According to transition-state theory on optB88-vdW//r²SCAN+rVV10, 3-hexyne adsorbed on OH/NH-covered β-Si3N4(0001), with 6.0 OH nm⁻² and 6.0 NH nm⁻² (1.50 nm² of surface per supercell) (remark: not checked against measurements; the slab has a lower form) has an E_a(molecular desorption, 250 °C) in the Arrhenius rate law of 0.64 eV, a lg(k_des/s⁻¹), molecular desorption, T = 150 °C of 9.2, a lg(k_des/s⁻¹), molecular desorption, T = 250 °C of 10.7, a lg(k_des/s⁻¹), molecular desorption, T = 350 °C of 11.7 and a lg(k_des/s⁻¹), molecular desorption, T = 450 °C of 12.4.

According to transition-state theory on rev-vdW-DF2//r²SCAN+rVV10, aniline adsorbed on monoclinic HfO2(001) (aminated, bridging NH2: 3.8 nm⁻², bridging OH: 3.8 nm⁻²) (1.06 nm² of surface per supercell) (remark: not checked against measurements; the slab has a lower form) has an E_a(molecular desorption, 250 °C) in the Arrhenius rate law of 0.70 eV, a lg(k_des/s⁻¹), molecular desorption, T = 150 °C of 9.5, a lg(k_des/s⁻¹), molecular desorption, T = 250 °C of 11.1, a lg(k_des/s⁻¹), molecular desorption, T = 350 °C of 12.1 and a lg(k_des/s⁻¹), molecular desorption, T = 450 °C of 12.9.